First-principles data

With vdW-DF-cx, we obtain for Cs2MnF6 (P-3m1) (+1% biaxial strain in the (0001) plane) a net spin moment of 0.3 μB/atom.